First-principles data

Task: estimate the HSE06 result for K1 Mo6 O12 (I4/m, tetragonal) (remark: the magnetic order is undecided).
Answer: magnetization M 0.05 μB per atom

Q: What does r2SCAN give for Cu2 La2 O35 Pd2 Sr13 Ti6 (Cm, monoclinic)?
A: The magnetization M is 0.00 μB per atom.

Q: What does r2SCAN give for Sc12AlSe16 (P2/m)?
A: The magnetization M is 0.00 μB per atom.

Task: estimate the r2SCAN+rVV10 result for Li1 O3 Pa1 (Cmcm, orthorhombic).
Answer: magnetization M 0.00 μB per atom

Q: What does HSE06 give for t-lanthanum vanadate?
A: The magnetization M is 0.00 μB per atom.

Q: What does r2SCAN give for Bi1 Br4 Fe1 (P4/nnc, tetragonal)?
A: The magnetization M is 0.00 μB per atom.

Q: What does r2SCAN give for Ga1 Pd2 Ta1 (Fm-3m, cubic)?
A: The magnetization M is 0.00 μB per atom.

Task: estimate the r2SCAN+U result for Cu3 Mn2 O12 Ta2 (Pn-3, cubic).
Answer: magnetization M 0.16 μB per atom